* Pd₄Y₂P₃ (I4̄m2): r2SCAN mean net atomic charge of Y from Bader analysis 1.83 e, mean net atomic charge of Pd from Bader analysis -0.44 e, mean net atomic charge of P from Bader analysis -0.63 e
* AmTl₅S₄ (C2/m): r²SCAN+rVV10 mean net atomic charge of Tl from Bader analysis 0.51 e, mean net atomic charge of Am from Bader analysis 1.75 e, mean net atomic charge of S from Bader analysis -1.07 e
* BiAuMg₃ (P2₁/m): r2SCAN mean net atomic charge of Mg from Bader analysis 1.50 e, mean net atomic charge of Au from Bader analysis -2.24 e, mean net atomic charge of Bi from Bader analysis -2.26 e
* BaLa3Ru (C2/m): r2SCAN mean net atomic charge of Ba from Bader analysis 0.59 e, mean net atomic charge of La from Bader analysis 0.46 e, mean net atomic charge of Ru from Bader analysis -1.98 e